First-principles data

## rhombohedral Y2Rh3Au (R-3m, rhombohedral), point defect v_Y⁰, vs. pure elements, 24 atoms/cell
r²SCAN results
formation energy: 1.94 eV

## monoclinic KV5S8 (C2/m, monoclinic), point defect Va_V⁰ (site 2 of 3), vs. pure elements, 28 atoms/cell
PBEsol results
formation energy: 2.74 eV

## rhombohedral GaAl6P7 (R3, rhombohedral), point defect Cu_i⁰, vs. pure elements, 28 atoms/cell
PBEsol results
formation energy: 1.69 eV

## tetragonal Pd7AgSe2 (I4/mmm, tetragonal), point defect v_Se⁰, vs. pure elements, 30 atoms/cell
r²SCAN results
formation energy: 1.57 eV

## Sb4SSeTe4 (R3m), neutral Te vacancy (site 3 of 4), 40-atom cell, from the pure elements
HSE06+D3(BJ) results
remark: doubtful: it includes the strain energy of another functional's geometry
formation energy: 2.10 eV

## Sr2HfIrO6 (C2/m), neutral Sr interstitial, 30-atom cell, from the pure elements
MACE-MPA-0 (machine-learned potential) results
formation energy: 2.78 eV

## tetragonal Y4Ga2O (I4/mmm, tetragonal), point defect Y_Ga⁰, vs. pure elements, 35 atoms/cell
PBEsol results
formation energy: 3.20 eV

## NbSi2 (P3112), neutral Nb-on-Si antisite, 27-atom cell, Si-rich
r²SCAN+rVV10 results
remark: doubtful: it includes the strain energy of another functional's geometry
formation energy: 3.78 eV

## monoclinic Mo10Si5P (C2, monoclinic), point defect v_Si⁰ (next to 8 Mo and 2 P), vs. pure elements, 32 atoms/cell
OFR2 results
remark: doubtful: it includes the strain energy of another functional's geometry
formation energy: 1.27 eV

## orthorhombic BaLaCuS2Se (Cmcm, orthorhombic), point defect Cu_S⁰, vs. pure elements, 36 atoms/cell
vdW-DF3-opt1 results
remark: doubtful: it includes the strain energy of another functional's geometry
formation energy: 4.99 eV

## triclinic MgAu8Ga2 (P-1, triclinic), point defect Mg_Ga⁰, vs. pure elements, 33 atoms/cell
PET-OMat-S (machine-learned potential) results
formation energy: -1.10 eV

## tetragonal Zn4SSeTe2 (I-4, tetragonal), point defect S_Se⁰, vs. pure elements, 32 atoms/cell
WC results
remark: doubtful: it includes the strain energy of another functional's geometry
formation energy: -0.34 eV

## monoclinic MgAu3Cu (C2/c, monoclinic), point defect Au_Mg⁰, vs. pure elements, 30 atoms/cell
r²SCAN+SOC results
remark: doubtful: it includes the strain energy of another functional's geometry
formation energy: 1.34 eV

## La2AgBi (P4/mmm), neutral Bi vacancy, 32-atom cell, from the pure elements
HSE06 results
remark: doubtful: it includes the strain energy of another functional's geometry
formation energy: 2.91 eV

## cubic Ti6Ir7Al16 (Fm-3m, cubic), point defect v_Ir⁰ (site 2 of 2), vs. pure elements, 29 atoms/cell
optB86b-vdW results
remark: doubtful: it includes the strain energy of another functional's geometry
formation energy: 3.39 eV

## triclinic In7GaAsSb7 (P1, triclinic), point defect v_In⁰ (site 1 of 7), vs. pure elements, 48 atoms/cell
r²SCAN results
remark: doubtful: it includes the strain energy of another functional's geometry
formation energy: 2.50 eV

## monoclinic Rb2PtAs2 (C2/c, monoclinic), point defect Li_i⁰, vs. pure elements, 30 atoms/cell
LDA results
remark: doubtful: it includes the strain energy of another functional's geometry
formation energy: -0.10 eV

## monoclinic HfZr6N7 (C2/m, monoclinic), point defect v_Zr⁰ (site 1 of 3), vs. pure elements, 28 atoms/cell
PET-OMAD-S (machine-learned potential) results
formation energy: 3.45 eV

## tetragonal Sr2Pd4PAs3 (P-4m2, tetragonal), point defect v_As⁰ (4-fold site), vs. pure elements, 40 atoms/cell
HSE06 results
remark: doubtful: it includes the strain energy of another functional's geometry
formation energy: 0.73 eV

## trigonal Mg3La3AuIn2 (P31m, trigonal), point defect v_In⁰, vs. pure elements, 27 atoms/cell
PBEsol results
formation energy: 1.91 eV

## tetragonal CaYPt2 (P4/mmm, tetragonal), point defect Y_Pt⁰, vs. pure elements, 32 atoms/cell
PET-OMAD-S (machine-learned potential) results
formation energy: 2.57 eV

## RhNiCu2Al4 (Amm2), neutral Al vacancy (site 2 of 2), 32-atom cell, from the pure elements
PBEsol results
formation energy: 2.00 eV

## tetragonal TiTaAl4 (I-4m2, tetragonal), point defect v_Ta⁰, vs. pure elements, 24 atoms/cell
PBEsol results
formation energy: 0.99 eV

## hexagonal W3MoSe2Te6 (P-6m2, hexagonal), point defect v_Te⁰ (site 1 of 3), vs. pure elements, 36 atoms/cell
r²SCAN+rVV10 results
formation energy: 2.64 eV

## Na3Ba3PBi2 (P31m), neutral F interstitial, 27-atom cell, from the pure elements
r²SCAN results
formation energy: -4.30 eV

## orthorhombic CsUCuSe3 (Cmcm, orthorhombic), point defect Cu_U⁰, vs. pure elements, 36 atoms/cell
PBEsol results
formation energy: 2.74 eV

## tetragonal PdSi3P4 (I-42m, tetragonal), point defect v_P⁰, vs. pure elements, 32 atoms/cell
SevenNet-0 (machine-learned potential) results
formation energy: 0.33 eV

## tetragonal Sr2AuAg3Al4 (P-4m2, tetragonal), point defect Sr_i⁰, vs. pure elements, 30 atoms/cell
PBEsol results
formation energy: 2.71 eV

## cubic SrTiO3 (Pm-3m), neutral Li interstitial, 40-atom cell, from the pure elements
r²SCAN results
remark: doubtful: the cell's symmetry or starting geometry may have kept it from a lower structure
formation energy: 0.93 eV

## monoclinic MgCd2Zn2O5 (Cm, monoclinic), point defect Cd_Zn⁰, vs. pure elements, 30 atoms/cell
PBEsol results
formation energy: 1.05 eV

## PdNi2S4 (I41/amd), neutral Ni vacancy, 28-atom cell, from the pure elements
HSE06 results
remark: doubtful: it includes the strain energy of another functional's geometry
formation energy: 3.41 eV

## Ba2In5Ga3 (P-4m2), neutral Ga interstitial, 30-atom cell, from the pure elements
WC results
remark: doubtful: it includes the strain energy of another functional's geometry
formation energy: 1.45 eV